Computed values

LiTlHgTe2 (space group C2/m, monoclinic), (110) slab, slab thickness = 8.6 Å; HISS; calculated E_g^dir 2.125 eV
BaMg5Ga2 (space group Immm, orthorhombic), (100) slab, slab thickness = 11.2 Å; DFT (PBEsol); workfunction 3.4 eV
LiAg2SbS4 (space group I-4, tetragonal), neutral vacant silver site (site 2 of 2), 32-atom supercell, referenced to the pure elements; AM05 (remark: doubtful: it includes the strain energy of another functional's geometry); formation energy 1.1 eV
Y8GeAs3Te4 (space group R-3m), S substituting for Te (site 1 of 2), 1 in 8; DFT (r2SCAN); cell length a 8.392 Å; cell length c 20.98 Å; average distance from the dopant site to its 6 nearest neighbors 2.997 Å; lattice volume change on a per-atom basis -1.783 %
Cd4ZnHgSe5Te (space group Cm, monoclinic); PET-MAD-S 1.6 (machine-learned potential); cell volume per atom 29 Å^3/atom
HfZr2TiO8 (space group P-42m, tetragonal), neutral interstitial lithium, calculated in a cell of 24 atoms; r2SCAN+rVV10; total spin magnetic moment of the cell 1 μB; maximum atom-resolved spin moment 0.459 μB
MnPd4 (space group I4/m, tetragonal), (001) slab, slab thickness = 5.9 Å; HLE17 (remark: not the ground state); workfunction 5.3 eV
Sc6P3Sb2Bi (space group C2/m, monoclinic); PET-MAD-S 1.6 (machine-learned potential); cell volume per atom 22 Å^3/atom
MoInO4 (space group P21/c, monoclinic); DFT (PBEsol); calculated energy gap between occupied and unoccupied states 0.000 eV
BaMn3As3 (space group P63/m, hexagonal), (0001) slab, slab thickness = 10.2 Å; PET-OMat-S (machine-learned potential); surface energy γ 0.8 J/m^2
CaPt2GeSi (space group P4/nmm, tetragonal), neutral platinum-on-silicon antisite defect, 30-atom supercell, referenced to the pure elements; DFT (r2SCAN) (remark: doubtful); formation energy 1.5 eV
CuAl8 (space group I4/mmm, tetragonal), (110) slab, slab thickness = 11.9 Å; HISS; mean density of states in a window of roughly ±0.2 eV centred on E_F 0.301 states/eV per atom
V3Se (space group Pm-3n); DFT (PBEsol); ν_VRH 0.261; longitudinal wave velocity of the polycrystalline aggregate 6.869 km/s; isotropic aggregate V_S 3.908 km/s; Debye temperature from elastic constants 554.0 K
Ga2Al3P4Sb (space group Imm2, orthorhombic), arsenic substituting for phosphorus (site 3 of 4), substitution level 1/12; TM (remark: doubtful: it includes the strain energy of another functional's geometry); substitution energy 0.2 eV
Ti2TaNb8 (space group C2/m, monoclinic); DFT (r2SCAN); shortest interatomic distance 2.722 Å
SrScSb (space group P4/nmm, tetragonal), magnesium substituting for scandium, substitution level 1/8; DFT (r2SCAN); substitution energy 0.8 eV
Cu3Ag4AuAl (space group Cm, monoclinic); DFT (r2SCAN); mean density of states in a window of roughly ±0.4 eV centred on E_F 0.283 states/eV per atom; excess enthalpy over a mechanical mixture of Cm Ag4Au4Al and Cm Cu4Ag4Al -6.163 meV atom⁻¹
Ag5AuIn4Sb4 (space group P-1, triclinic); SevenNet-l3i5 (machine-learned potential); Hill-averaged shear modulus G_H 8.80 GPa; E_VRH 24.91 GPa; max. Γ phonon freq. (computed cell) 147.9 cm^-1; ν_VRH 0.415; longitudinal wave velocity of the polycrystalline aggregate 2.751 km/s; isotropic aggregate V_S 1.048 km/s
A15 Cr3Pt (space group Pm-3n), Sn substituting for Pt, 1 in 8; rev-vdW-DF2; mean density of states in a window of roughly ±0.4 eV centred on E_F 1.271 states/eV per atom
Pb2HfTiO6 (space group P-1, triclinic), nitrogen substituting for oxygen (site 6 of 6), substitution level 1/24; DFT (r2SCAN); total spin magnetic moment of the cell 1 μB; maximum atom-resolved spin moment 0.653 μB
BaMoO4 (space group P21/m, monoclinic), (001) slab, slab thickness = 14.9 Å; hybrid DFT (HSE06); electron affinity χ 1.0 eV
Ag4Zn2Sn2S2Te5I (space group P1, triclinic), dopants close together; MACE-MPA-0 (machine-learned potential); E_int of the pair (< 0 for attraction) -0.110 eV
V6Ga2C, (101) film, about 9 Å thick (on the ordered crystal's own axes), with W for the outermost V; DFT (r2SCAN); workfunction 4.3 eV
CsSrBr3 (space group R-3), (11-20) surface, 8.1 Å film; hybrid DFT (HSE06); electron affinity χ 2.0 eV
SrAu2SnS4 (space group I222, orthorhombic), (010) slab, slab thickness = 7.6 Å; PET-OMat-S (machine-learned potential); surface energy γ 0.3 J/m^2
Ni2Au2In (space group C2/c, monoclinic); mBEEF; mean density of states in a window of roughly ±0.4 eV centred on E_F 0.645 states/eV per atom
LaSmRh4Si4 (space group Cmmm, orthorhombic); DFT (PBEsol); density 8.018 g/cm^3; mean nearest-neighbor separation 2.542 Å; cell length a 5.759 Å; b 10.16 Å; cell length c 5.759 Å; mean bond length at the Sm site for 16-fold coordination 3.203 Å
TiZrTaSe6 (space group R3, rhombohedral), two-dimensional structure, 2-layer-thick film; r2SCAN+D3(BJ); workfunction 5.2 eV
Na2LaYS4 (space group P2/m, monoclinic); hybrid DFT (HSE06); calculated energy band gap 3.3 eV
Zn4SSeTe2 (space group I-4, tetragonal), neutral vacant tellurium site (site 1 of 2), calculated in a cell of 32 atoms; DFT (r2SCAN); mean radial displacement of the defect's first coordination shell (positive outward) -0.130 Å; maximum displacement of a host atom from its unrelaxed position 1.299 Å
NbAu (space group P4/mmm, tetragonal), (110) slab, slab thickness = 12.0 Å; DFT (r2SCAN); surface energy γ 1.9 J/m^2
Al5NAs4 (space group Cm, monoclinic), (010) slab, slab thickness = 7.7 Å; WC; valence band maximum below the vacuum level 5.3 eV